First-principles data

Compound  System  Method  Remark  Harmonic frequency ω [cm-1]
α-cristobalite SiO2(101) with 4.9 single silanols per nm²  loss peak (mostly the O-H stretch of weakly hydrogen-bonded OH bonded to Si; the higher in wavenumber of 2 such) in the infrared difference spectrum (after less before, reacting groups only, field normal to the surface, 20 cm-1 line width) of the step O-H* + Si(nPr)Cl3 → O-SiCl3* + C3H8, 1.6 nm² cell  r²SCAN+rVV10  such values missed their lab check in r2SCAN+rVV10; the product may have lower forms  3777